First-principles data

Within r2SCAN meta-GGA, a Mg_Al center (site 5 of 7) in Al7As6Sb (Cm) (1 of 21 replaced) is found to have an a-axis lattice constant of 13.57 Å, a length of lattice vector b of 4.022 Å, a c of 12.31 Å, a ⟨d⟩ from the doped site to its 4 NNs of 2.577 Å and a per-atom volume change ΔV/V_0 of 0.554 %. Mg2Rh5GaB2 (P4/mbm) was studied in r2SCAN meta-GGA, where its a-axis lattice constant equals 9.337 Å and its c equals 2.909 Å.